Simulation summary

According to HSE06 on r²SCAN geometries, an O atom (bonded to 3 In and 1 Ga; 3.65 Å from the defect) at interstitial H (charge +1; as a hydroxyl; nearest metals In at 2.5 Å, In at 2.7 Å, In at 2.7 Å, In at 2.8 Å and In at 2.9 Å) in amorphous In-Ga oxide (In:Ga = 2:1) (remark: such values missed their lab check; a learned potential made the glass; the sign means little, as η is near 1) has a quadrupole coupling C_Q of ¹⁷O of 2.81 MHz.
At the LAK on r²SCAN geometries level, an O atom (bonded to 4 In at 2.10 to 2.26 Å) in amorphous In-Zn-O with In:Zn = 5:1 (defect-free quenched configuration #4) (remark: such values missed their lab check; a learned potential made the glass) shows a quadrupole coupling C_Q of ¹⁷O of 1.23 MHz.